r²SCAN predicts that Ba₉Nb₂O(CN₂)N₈ (P-1) has a net spin moment of 0.00 Bohr magnetons per atom.
r²SCAN gives Sc₂SnTe (Cmcm) a net spin moment of 0.00 Bohr magnetons per atom.
r²SCANh gives LBO (LiB₃O₅) a net spin moment of 0.00 Bohr magnetons per atom.
r²SCAN gives perovskite LuNiO₃ (Pnma) a net spin moment of 0.20 Bohr magnetons per atom.
r²SCAN+rVV10 predicts that ordered Mg₀.₇₅Zn₀.₂₅Se (P-43m) has a net spin moment of 0.00 Bohr magnetons per atom.
r²SCAN gives PbMg₂O₄ (Fd-3m) a net spin moment of 0.00 Bohr magnetons per atom.
PBE0 predicts that Ca2Hf7O16 (R-3) has a net spin moment of 0.00 Bohr magnetons per atom.
r²SCAN+rVV10 predicts that La₂AuP₂O (C2/m) has a net spin moment of 0.00 Bohr magnetons per atom.